{"compound": "near-interface O interstitial at Al2O3 on Al0.25Ga0.75N(0001)", "system": "3.8 Å into amorphous Al2O3 from interface 1 (Ga face, (0001), of Al0.25Ga0.75N against Al2O3), bonded to 2 Al + 1 O at charge 0 and to 3 Al at charge -2", "method": "HISS", "remark": "one site in one model; the same calculation in HSE06 missed its lab check", "(0/-2) charge transition level above the VBM of Al0.25Ga0.75N [eV]": 1.93}
{"compound": "an O vacancy with added 2 F near the interface of SiO2 on the polar faces of Al0.25Ga0.75N", "system": "1.0 Å into the amorphous SiO2 from interface 1, the metal face, (0001), of Al0.25Ga0.75N against SiO2", "method": "TASK", "remark": "one site in one model; one charge is only metastable; the same calculation in HSE06 missed its lab check", "(+1/0) charge transition level above the VBM of Al0.25Ga0.75N [eV]": -1.28}
{"compound": "a Ga vacancy with added H near the interface of Si3N4 on the polar faces of Al0.25Ga0.75N", "system": "3.2 Å into the Al0.25Ga0.75N from interface 1, the metal face, (0001), of Al0.25Ga0.75N against Si3N4", "method": "DFT (r2SCAN)", "remark": "one site in one model; the same calculation in HSE06 missed its lab check", "(0/-1) charge transition level above the VBM of Al0.25Ga0.75N [eV]": 0.99, "(-1/-2) charge transition level above the VBM of Al0.25Ga0.75N [eV]": 1.41}